Q: What does r2SCAN+U give for vanadium sesquioxide (space group Pbca)?
A: The b-axis hole effective mass is 4.3 m_0 and the effective mass of holes in the a direction is 5.5 m_0.

Task: estimate the r2SCAN+rVV10 result for PdPaF6 (space group P-1).
Answer: hole effective mass m_h* at 20° from [010] 37 m_0

Q: What does r2SCAN+U give for BaCoP2O7 (space group P21/c)?
A: The effective hole mass along a direction tilted 10° from the normal to the b–c plane is 11 m_0, the b-axis hole effective mass is 24 m_0 and the m_h at 10° to [001] is 26 m_0.

Task: estimate the r2SCAN+rVV10 result for Bi5Ga3Cl12 (space group R-3c).
Answer: effective hole mass parallel to the ab plane 11 m_0 and effective hole mass along the crystallographic c axis 4.1 m_0

Q: What does r2SCAN+rVV10 give for P3N3Br3F3 (space group Cmc21)?
A: The effective hole mass along the crystallographic c axis is 3.1 m_0, the b-axis hole effective mass is 16 m_0 and the effective mass of holes in the a direction is 33 m_0.

Q: What does DFT-r2SCAN give for CdC2O4 (space group P21/c)?
A: The hole mass along an axis tilted 2° from [101] is 0.89 m_0, the b-axis hole effective mass is 5.2 m_0 and the hole mass along an axis tilted 8° from [10−1] is 6.0 m_0.

Task: estimate the r2SCAN+rVV10 result for C8H24InPSi2 (space group P-1).
Answer: hole mass along an axis tilted 4° from [110] 10 m_0, hole mass along an axis tilted 7° from [1−10] 24 m_0 and valence-band hole effective mass at an angle of 5° to the reciprocal axis c* 30 m_0

Q: What does r2SCAN+U give for SrMg30CoO32 (space group P4/mmm)?
A: The effective hole mass along the crystallographic c axis is 0.60 m_0.

Task: estimate the r2SCAN+rVV10 result for Cs3RbK2As2 (space group P3m1).
Answer: effective hole mass parallel to the ab plane 2.3 m_0 and effective hole mass along the crystallographic c axis 2.2 m_0

Q: What does DFT-r2SCAN give for KAlH2 (space group Cmcm)?
A: The effective hole mass along the crystallographic c axis is 0.12 m_0.

Task: estimate the r2SCAN+rVV10 result for KNa2BS3 (space group Pmmn).
Answer: effective mass of holes in the a direction 0.77 m_0, effective hole mass along the crystallographic c axis 0.98 m_0 and b-axis hole effective mass 6.2 m_0

Task: estimate the r2SCAN+rVV10 result for AuGaTe (space group P21/c).
Answer: hole mass 12° off the a-axis 0.11 m_0, b-axis hole effective mass 0.41 m_0 and valence-band hole effective mass at an angle of 12° to the reciprocal axis c* 1.5 m_0

Q: What does DFT-r2SCAN give for Sr3V2S8 (space group R-3m)?
A: The effective hole mass parallel to the ab plane is 0.45 m_0.

Task: estimate the r2SCAN+rVV10 result for zirconium diselenide (space group I4/m).
Answer: effective hole mass parallel to the ab plane 0.61 m_0 and effective hole mass along the crystallographic c axis 0.43 m_0

Task: estimate the r2SCAN+U result for BaNd2NiO5 (space group Immm).
Answer: effective mass of holes in the a direction 0.82 m_0, effective hole mass along the crystallographic c axis 3.6 m_0 and b-axis hole effective mass 15 m_0

Task: estimate the r2SCAN+U result for Ba5Cr3O13 (space group P21).
Answer: effective hole mass along the crystallographic c axis 22 m_0

Q: What does r2SCAN+rVV10 give for Sr4AsS2Cl (space group I4/mmm)?
A: The effective hole mass parallel to the ab plane is 0.47 m_0 and the effective hole mass along the crystallographic c axis is 1.1 m_0.

Q: What does r2SCAN+rVV10 give for Rb2Li2ZrSe4 (space group C2/m)?
A: The b-axis hole effective mass is 0.32 m_0, the hole mass 2° off the a-axis is 1.3 m_0 and the valence-band hole effective mass at an angle of 2° to the reciprocal axis c* is 38 m_0.

Q: What does r2SCAN+rVV10 give for Al(NO3)3·6H2O (space group C2/c)?
A: The hole mass along an axis tilted 3° from [101] is 29 m_0.

Q: What does r2SCAN+rVV10 give for Tl2Sr3Cl8 (space group C2/m)?
A: The effective mass of holes in the a direction is 1.6 m_0, the m_h* (⊥ ab plane) is 5.0 m_0 and the b-axis hole effective mass is 5.5 m_0.

Q: What does r2SCAN+rVV10 give for Tl5I4Cl (space group I4)?
A: The effective hole mass parallel to the ab plane is 0.52 m_0 and the effective hole mass along the crystallographic c axis is 0.43 m_0.

Task: estimate the DFT-r2SCAN result for Rb2AuBrF8 (space group Immm).
Answer: b-axis hole effective mass 3.0 m_0 and effective mass of holes in the a direction 4.0 m_0

Q: What does r2SCAN+rVV10 give for Li3BiI6 (space group C2)?
A: The hole mass 7° off the a-axis is 0.78 m_0, the valence-band hole effective mass at an angle of 7° to the reciprocal axis c* is 1.1 m_0 and the b-axis hole effective mass is 1.6 m_0.

Task: estimate the r2SCAN+rVV10 result for Sc2CBr2 (space group R-3m).
Answer: effective hole mass parallel to the ab plane 0.75 m_0 and effective hole mass along the crystallographic c axis 13 m_0